Simulation summary

At the DFT (PBE) level, RuAl₂ (Fddd, no. 70) shows an average volume per atom of 14.1 Å3/atom.